Computed values

| compound | space group | functional | remark | result |
|---|---|---|---|---|
| O2 Sn1 Sr1 | No. 59 | r2SCAN+rVV10 | - | phonon cut-off frequency ν_max 700 cm⁻¹; highest long-wavelength LO phonon frequency ωLO 700 cm⁻¹ |
| Al2CO | R-3m | r2SCAN | - | phonon cut-off frequency ν_max 931 cm⁻¹; highest long-wavelength LO phonon frequency ωLO 931 cm⁻¹; average phonon frequency ⟨ω⟩ 473 cm⁻¹; equivalent Debye temperature for the first phonon frequency moment 907 K; widest phononic band gap 0 cm⁻¹; zero-point vibrational energy (ZPVE) 88.0 meV/atom |
| Br4 S9 V4 | No. 129 | r2SCAN+rVV10 | - | phonon cut-off frequency ν_max 581 cm⁻¹; average phonon frequency ⟨ω⟩ 234 cm⁻¹; equivalent Debye temperature for the first phonon frequency moment 450 K; widest phononic band gap 181 cm⁻¹; zero-point vibrational energy (ZPVE) 43.6 meV/atom; constant-volume specific heat capacity at 298 K 0.459 J g⁻¹ K⁻¹ |
| Al5 Co6 Ga1 | No. 65 | r2SCAN | - | phonon cut-off frequency ν_max 423 cm⁻¹; average phonon frequency ⟨ω⟩ 268 cm⁻¹; equivalent Debye temperature for the first phonon frequency moment 514 K; widest phononic band gap 19 cm⁻¹; zero-point vibrational energy (ZPVE) 49.9 meV/atom; constant-volume specific heat capacity at 298 K 0.463 J g⁻¹ K⁻¹ |
| Ga1 Ni1 Ta1 | No. 216 | r2SCAN | - | phonon cut-off frequency ν_max 305 cm⁻¹; highest long-wavelength LO phonon frequency ωLO 305 cm⁻¹; average phonon frequency ⟨ω⟩ 196 cm⁻¹; equivalent Debye temperature for the first phonon frequency moment 376 K; widest phononic band gap 22 cm⁻¹; zero-point vibrational energy (ZPVE) 36.4 meV/atom |
| SmTl | Pm-3m | r2SCAN | - | phonon cut-off frequency ν_max 136 cm⁻¹; average phonon frequency ⟨ω⟩ 74 cm⁻¹; equivalent Debye temperature for the first phonon frequency moment 141 K; widest phononic band gap 0 cm⁻¹; zero-point vibrational energy (ZPVE) 13.7 meV/atom; constant-volume specific heat capacity at 298 K 0.139 J g⁻¹ K⁻¹ |
| Fe1 Sb1 Ti1 | No. 216 | r2SCAN | - | phonon cut-off frequency ν_max 261 cm⁻¹; average phonon frequency ⟨ω⟩ 184 cm⁻¹; equivalent Debye temperature for the first phonon frequency moment 353 K; widest phononic band gap 25 cm⁻¹; zero-point vibrational energy (ZPVE) 34.2 meV/atom; constant-volume specific heat capacity at 298 K 0.309 J g⁻¹ K⁻¹ |
| B2 Ca1 O6 Ti1 | No. 148 | r2SCAN | - | phonon cut-off frequency ν_max 1398 cm⁻¹; highest long-wavelength LO phonon frequency ωLO 1398 cm⁻¹; average phonon frequency ⟨ω⟩ 529 cm⁻¹; equivalent Debye temperature for the first phonon frequency moment 1015 K; widest phononic band gap 221 cm⁻¹; zero-point vibrational energy (ZPVE) 98.4 meV/atom |
| orthorhombic TiNiSi | Pnma | r2SCAN | may be too low, without LO-TO splitting | phonon cut-off frequency ν_max 445 cm⁻¹ |
| F8 O2 V2 Zn1 | No. 2 | r2SCAN+rVV10 | - | phonon cut-off frequency ν_max 1143 cm⁻¹; highest long-wavelength LO phonon frequency ωLO 1142 cm⁻¹; average phonon frequency ⟨ω⟩ 340 cm⁻¹; equivalent Debye temperature for the first phonon frequency moment 653 K; widest phononic band gap 376 cm⁻¹; zero-point vibrational energy (ZPVE) 63.3 meV/atom |
| Mn2 O6 Sr3 | No. 167 | r2SCAN+U | - | phonon cut-off frequency ν_max 620 cm⁻¹; average phonon frequency ⟨ω⟩ 301 cm⁻¹; equivalent Debye temperature for the first phonon frequency moment 577 K; widest phononic band gap 7 cm⁻¹; zero-point vibrational energy (ZPVE) 56.0 meV/atom; constant-volume specific heat capacity at 298 K 0.481 J g⁻¹ K⁻¹ |
| B4 Cu1 Ho2 O10 | No. 14 | r2SCAN | - | phonon cut-off frequency ν_max 1287 cm⁻¹; highest long-wavelength LO phonon frequency ωLO 1272 cm⁻¹; average phonon frequency ⟨ω⟩ 549 cm⁻¹; equivalent Debye temperature for the first phonon frequency moment 1053 K; widest phononic band gap 0 cm⁻¹; zero-point vibrational energy (ZPVE) 102.0 meV/atom |
| B2 F2 O3 Sn1 | No. 157 | r2SCAN+rVV10 | - | phonon cut-off frequency ν_max 1187 cm⁻¹; highest long-wavelength LO phonon frequency ωLO 1187 cm⁻¹; average phonon frequency ⟨ω⟩ 536 cm⁻¹; equivalent Debye temperature for the first phonon frequency moment 1029 K; widest phononic band gap 50 cm⁻¹; zero-point vibrational energy (ZPVE) 99.8 meV/atom |
| Au1 In1 Ti1 | No. 216 | r2SCAN | - | phonon cut-off frequency ν_max 237 cm⁻¹; highest long-wavelength LO phonon frequency ωLO 213 cm⁻¹; average phonon frequency ⟨ω⟩ 151 cm⁻¹; equivalent Debye temperature for the first phonon frequency moment 290 K; widest phononic band gap 23 cm⁻¹; zero-point vibrational energy (ZPVE) 28.1 meV/atom |
| MgGa2TeO6 | C2/c | r2SCAN | - | phonon cut-off frequency ν_max 792 cm⁻¹; highest long-wavelength LO phonon frequency ωLO 791 cm⁻¹; average phonon frequency ⟨ω⟩ 370 cm⁻¹; equivalent Debye temperature for the first phonon frequency moment 709 K; widest phononic band gap 19 cm⁻¹; zero-point vibrational energy (ZPVE) 68.8 meV/atom |
| Mn1 N3 Sr3 | No. 63 | r2SCAN | - | phonon cut-off frequency ν_max 752 cm⁻¹; highest long-wavelength LO phonon frequency ωLO 745 cm⁻¹; average phonon frequency ⟨ω⟩ 273 cm⁻¹; equivalent Debye temperature for the first phonon frequency moment 523 K; widest phononic band gap 186 cm⁻¹; zero-point vibrational energy (ZPVE) 50.7 meV/atom |